Q: What does HSE06 ΔSCF on r2SCAN+rVV10 geometries give for an O atom (in CH3O3S; bonded to S; accepting an H bond from O; one of 2 alike) of reacted MeSO3H (split into CH3O3S (on Al) and H (on O)) on a-Al$_2$O$_3$ (7.2 OH/nm²) (adsorption density 0.90 nm⁻²) (remark: not checked against measurements; one small patch, and a learned potential made the glass; the surface is metastable, as it has a lower form; other products may be lower)?
A: The chemical shift ΔE$_b$ of the O 1s photoelectron line against S-bonded O in methanesulphonic acid vapour is -1.01 eV.